Simulation summary

When a vacant gallium site (Va_Ga) in GaP (charge -1, spin 1, about C3v symmetry, nucleus: P with 4 Ga at 2.36 to 2.39 Å, 3.91 Å from the atom with the most spin, mean of 6 alike) is calculated with r²SCAN on HSE06 geometries (remark: the isotropic part lacks core polarization), the isotropic hfcc a(³¹P) is 19.7 MHz and the anisotropic part of the ³¹P hyperfine tensor, (A∥ − a_iso)/2 is 8.30 MHz.
When O on N's site next to P on Si's site in β-Si3N4 (P63/m) (charge +1, spin 1/2, on the N site with 3 Si at a mean 1.73 Å, about Cs symmetry, nucleus: P with 3 N at 1.65 to 1.66 Å, part of the defect and with the most spin) is calculated with HSE06 (remark: this charge is never the stable one; the isotropic part lacks core polarization), the isotropic hfcc a(³¹P) is 2044 MHz and the anisotropic part of the ³¹P hyperfine tensor, (A∥ − a_iso)/2 is 177 MHz.
When a vacant indium site (Va_In) in InP (charge -1, spin 1, about C2v symmetry, nucleus: P with 4 In at 2.56 to 2.57 Å, 4.09 Å from the atom with the most spin, mean of 4 alike) is calculated with PBEsol on HSE06 geometries (remark: a lower, rearranged state exists; the ground state is unsure; the isotropic part lacks core polarization; in a test radical the isotropic part was over 25% off the all-electron value), the isotropic hfcc a(³¹P) is 14.3 MHz and the anisotropic part of the ³¹P hyperfine tensor, (A∥ − a_iso)/2 is 8.41 MHz.
We ran PBEsol on HSE06 geometries on a substitutional phosphorus impurity at the silicon site paired with a substitutional phosphorus impurity at the silicon site (P_Si–P_Si) in quartz (SiO2) (P3221, #154) (charge +1, spin 1/2, about C1 symmetry, nucleus: P with 4 O at 1.56 to 1.93 Å, part of the defect and with the most spin) (remark: this charge is never the stable one; the isotropic part lacks core polarization; in a test radical the isotropic part was over 25% off the all-electron value) and found that its isotropic hfcc a(³¹P) is 3486 MHz and its anisotropic part of the ³¹P hyperfine tensor, (A∥ − a_iso)/2 is 138 MHz.